DFT results

compound; space group; functional; result
C₁₀H₉N₃O₂S; P1̄, No. 2; HSE06; "calculated minimum direct energy gap 3.97 eV; calculated energy gap including spin-orbit interaction 3.88 eV"
Ca₂RuCu₃Ga₄; P4̄m2, No. 115; r2SCAN; "mean Bader effective charge QB of Ca 1.41 e; mean Bader effective charge QB of Ru -0.70 e; mean Bader effective charge QB of Cu -0.52 e; mean Bader effective charge QB of Ga -0.13 e"